| Compound | Space group | System | Method | Remark | ΔE_f [eV atom⁻¹] |
|---|---|---|---|---|---|
| trigonal ZrVPt4Ga2 | P-3m1, #164 | m/n superlattice, m = 2, n = 2 | DFT (LDA) | - | -0.74 |
| Rb2CuAuC4 | P4/mmm | 1 + 1 superlattice | AM05 | - | 0.30 |
| tetragonal ordered Ba0.5Sr0.5CdSb2 | P4mm, #99 | m/n superlattice, m = 1, n = 1 | SG4 | - | -0.59 |
| hexagonal BaNiS3 | P6_3/mmc, #194 | - | DFT (LDA) | doubtful: it includes the strain energy of another functional's geometry | -1.07 |
| monoclinic LaLuV2O8 | P2/c, #13 | m/n superlattice, m = 2, n = 2 | DFT-r2SCAN | - | -3.30 |
| monoclinic Rb2Al2BiAsH2 | Pc, #7 | m/n superlattice, m = 2, n = 2 | r²SCAN+D4 | doubtful: it includes the strain energy of another functional's geometry | -0.43 |
| tetragonal Nb2MoRu4Ag | P4/mmm, #123 | - | BLYP | doubtful: it includes the strain energy of another functional's geometry | 0.03 |
| cubic Ti3Zn | Pm-3m, #221 | - | TPSS | doubtful: it includes the strain energy of another functional's geometry | -0.12 |
| tetragonal Sr2Au3Al4As | P-4m2, #115 | - | DFT (LDA) | doubtful: it includes the strain energy of another functional's geometry | -0.68 |
| tetragonal Fe4MnCoPt4Ni2 | P4mm, #99 | m/n superlattice, m = 1, n = 1 | DFT-r2SCAN | - | -0.24 |
| WCo4Cu | F-43m | - | PET-OMat-S (machine-learned potential) | - | 0.12 |
| HfVSe2S2 | P3m1 | 4 + 4 superlattice | rVV10 | - | -1.09 |
| trigonal ordered Ti2Al0.5Ga0.5O | P-3m1, #164 | m/n superlattice, m = 2, n = 2 | DFT (LDA) | doubtful: it includes the strain energy of another functional's geometry | -1.73 |
| rhombohedral Nb3Ta2Mo2 | R-3m, #166 | - | PET-OMat-S (machine-learned potential) | - | -0.09 |
| monoclinic Y8ON | C2, #5 | m/n superlattice, m = 1, n = 1 | vdW-DF-cx | doubtful: it includes the strain energy of another functional's geometry | -0.89 |
| tetragonal ordered LaYMgAl0.5Ga0.5 | P4mm, #99 | m/n superlattice, m = 1, n = 1 | WC | doubtful: it includes the strain energy of another functional's geometry | -0.29 |